DFT results

CaRuO4 [I41/amd] by mBEEF -> max. atomic spin moment m$_{s}$ 1.041 μB
Fe [Fm-3m, No. 225] by DFT-r2SCAN (remark: doubtful) -> max. atomic spin moment m$_{s}$ 2.939 μB [measured: Fe (γ (fcc)): ordered moment = 0.7 μB (for Fe, precipitates in fcc copper, 1.5-4.6 K, neutron diffraction)]
CmS$_{2}$ [P2$_{1}$/m, No. 11] by PBEsol+SOC -> max. atomic spin moment m$_{s}$ 6.348 μB, largest magnitude of the atomic orbital moment μ$_{L}$ 0.090 μB
FeBaSbO$_{6}$ [P312, No. 149], antiferromagnetic order between adjacent (0001) planes by OFR2 -> max. atomic spin moment m$_{s}$ 2.284 μB
CsMnOsO6 [P312] by DFT-r2SCAN -> max. atomic spin moment m$_{s}$ 2.785 μB
TiCsSe$_{2}$ [C2/c, No. 15] by DFT-HSE06 -> max. atomic spin moment m$_{s}$ 0.903 μB
VBa$_{2}$O$_{3}$H [Immm, No. 71], under 12 GPa pressure by r2SCAN+rVV10 (remark: doubtful: the result may have an error that comes from the set-up or the analysis) -> max. atomic spin moment m$_{s}$ 1.391 μB
MnS [P6$_{3}$/mmc, No. 194] by DFT-r2SCAN (remark: not the ground state) -> max. atomic spin moment m$_{s}$ 4.454 μB [measured: MnS (α, Fm-3m): ordered moment = 5 μB (for Mn, low temperature, neutron diffraction)]
Mn$_{2}$CdGeO$_{6}$ [R3, No. 146], with the lattice vectors of MgMn$_{2}$GeO$_{6}$ by DFT-PBEsol -> max. atomic spin moment m$_{s}$ 4.038 μB
Pt$_{2}$MnSe$_{6}$ [C2/m, No. 12], antiferromagnetic order between adjacent (001) planes by r2SCAN+rVV10 -> max. atomic spin moment m$_{s}$ 3.376 μB, energy relative to the FM-initialized state 2.18 meV per Mn atom
CdMoF6 [R-3], +1.6% biaxial strain in the (0001) plane by DFT-PBEsol -> max. atomic spin moment m$_{s}$ 1.225 μB
RhMgCa$_{2}$O$_{6}$ [R-3, No. 148], -3.6% biaxial strain parallel to (0001) by DFT-r2SCAN (remark: not the ground state) -> max. atomic spin moment m$_{s}$ 1.467 μB, ⟨σ$_{∥}$⟩ (tension positive) -11.63 GPa